DFT results

MnLi₁₅O₇N (space group Pm); r2SCAN, with HSE06's ε∞; static dielectric constant 17.3